Calculated properties

hybrid DFT (HSE06) predicts that Mn2CoZn (#99) (remark: without LO-TO splitting) has a highest-frequency Γ mode without LO–TO splitting of 227 cm^-1.
r2SCAN+D3(BJ) predicts that ZrSn3S8 (#166) has an electron effective mass m* of 0.44 mₑ.